Calculated properties

Within DFT-PBEsol, the band of the bend of OH bonded to Hf and Si (one mode per cell) at the reacting site after the step O-HfCl3* + H2 → O-HfHCl2* + HCl (earlier: HfCl4 binds at O-H and loses Cl as HCl) on (101)-oriented alpha-cristobalite SiO<sub>2</sub> with 4.9 Q3 Si-OH surface sites per nm² (1.6 nm² cell) (remark: not checked against measurements; the product may have lower forms; rough, from few k-points) is found to have an infrared band strength per cell, summed over the two in-plane axes of 170 km/mol.